According to r²SCAN+rVV10, Ir4PdPt3 (I4/mmm) has a volume of 14.5 Å³/atom.
At the DFT-LDA level, Ga5P3As2 (I-4m2) shows a formation energy of -0.38 eV/atom.
At the HSE06 hybrid DFT level, Cu2InGaSe2Te2 (C2) shows a theoretical smallest direct gap of 0.945 eV.
At the r2SCAN meta-GGA level, CsGeSbI6 (P312) (remark: without LO-TO splitting) shows a highest zone-center phonon of 161 cm-1.
According to DFT (PBEsol), Al3GaTe6 (P1) has a bulk modulus of 27 GPa.
At the vdW-DF-cx level, Nb4Ir (I4/m) shows a lowest optical phonon at the zone centre (negative if imaginary) of 118.3 cm⁻¹.
At the SCAN level, HfNbCN (Pmma) shows a volume of 11.5 Å³/atom.
At the HSE06 hybrid DFT level, V4Mo (R-3m) (external pressure of 12 GPa) shows a volume of 12.8 Å³/atom.
At the RPA@r²SCAN level, Al3InSe4 (Pm-3m) shows a formation energy of -0.49 eV/atom.
According to DFT (PBEsol), K2Ca2IBr5 (P1) has a shear modulus (Hill average) of 5.18 GPa, a Young's modulus (Hill average) of 14.02 GPa, a highest zone-centre vibration of the computed cell of 214.2 cm⁻¹, an energy of mixing from KCaBr3 and KCaI3 in the R-3 structure of 2.895 meV/atom, a Poisson's ratio (Hill average) of 0.355 and a longitudinal speed of sound in a polycrystal of 2.718 km/s.
According to DFT (PBEsol), diplatinum silicide (I4/mmm) has a density of states within about 0.4 eV of the Fermi level of 0.265 states/eV per atom.
According to LAK, Sr2FeTaO6 (Fm-3m) (remark: not the ground state) has a largest spin moment on one atom of 4.183 μB.
At the HSE06 hybrid DFT level, molybdenum trisulfide (P63) shows a theoretical band gap of 0.88 eV.
At the N12 level, Pb4CdSnSe6 (P-3m1) shows a formation energy of -0.44 eV/atom.
At the HSE06+D3(BJ) level, 1T-titanium disulfide (P-3m1) (-2% uniaxial deformation along [11-20]) shows an energy relative to the unstrained cell of 3.897 meV/atom and a uniaxial stress, positive in tension of -3.483 GPa.
According to r2SCAN meta-GGA, Sr3CaZn2 (P4/mmm) has a formation energy of -0.12 eV/atom.
At the DFT (PBEsol) level, KCaI2Br (P1) (biaxially strained by +3% in the (001) plane, cell otherwise fixed) shows a static dielectric constant of 6.9.
According to evGW0@r²SCAN, NaLiSrSiO4 (I-4) (biaxial ε∥ = -2%, (001) plane) has a theoretical band gap of 7.64 eV.
At the DFT (PBEsol) level, Sc2BiSb5S12 (P1) shows a mean electronic relative permittivity of 11.23 and a long-wavelength refractive index (mean over directions) of 3.351.
At the PET-OMat-S (machine-learned potential) level, MgGeN2 (I-42d) shows an elastic constant C44 of 131.6 GPa, a Poisson's ratio (Hill average) of 0.264, a longitudinal speed of sound in a polycrystal of 7.643 km/s, a transverse speed of sound in a polycrystal of 4.331 km/s and an elastic Debye temperature of 624.9 K.
According to MACE-MPA-0+D3(BJ) (machine-learned potential), Tl2Ga2S3Te (P3m1) (external pressure of 2 GPa) has a volume of 25.5 Å³/atom.
At the r2SCAN meta-GGA level, Ga3BP4 (P-4m2) (remark: without LO-TO splitting) shows a highest zone-center phonon of 645 cm-1.
At the r²SCAN+D3(BJ) level, KZrPO5 (C2/c) shows an electron effective mass of 1.46 m_e.
According to evGW0@r²SCAN, B4CO4 (I-4) has a theoretical band gap of 8.00 eV.